According to r2SCAN, Hf3YN4 (P63/mmc) has a shear modulus of 163 GPa and a Young's modulus of 400 GPa.
According to PBEsol, Ta2AuAl3 (P63/mmc) has a shear modulus of 106 GPa and a Young's modulus of 265 GPa.
According to r2SCAN+U, monoclinic sodium nickel dioxide has a shear modulus of 81 GPa and a Young's modulus of 199 GPa.
At the r2SCAN+rVV10 level, SnHgAg2Te4 (I-4) shows a shear modulus of 13 GPa and a Young's modulus of 35 GPa.
According to PBEsol, CuRh2Pr2 (Cmce) has a shear modulus of 27 GPa and a Young's modulus of 74 GPa.
At the PBEsol level, Ir6Sc2B (Fm-3m) shows a shear modulus of 144 GPa and a Young's modulus of 368 GPa.
According to r2SCAN+U, Na2MnGeO4 (Pc) has a shear modulus of 26 GPa and a Young's modulus of 70 GPa.
At the r2SCAN+rVV10 level, ordered GeSe0.5S0.5 (P-1) shows a shear modulus of 21 GPa and a Young's modulus of 52 GPa.
At the r2SCAN level, Ti2MnZnO6 (R3) shows a shear modulus of 66 GPa and a Young's modulus of 176 GPa.
According to r2SCAN, PtFe3 (Fm-3m) has a shear modulus of 78 GPa and a Young's modulus of 207 GPa.
According to r2SCAN, Al2Co3Fe (P4/mmm) has a shear modulus of 125 GPa and a Young's modulus of 307 GPa.
According to r2SCAN, Zn2Ni5Ta (I4/mmm) has a shear modulus of 94 GPa and a Young's modulus of 243 GPa.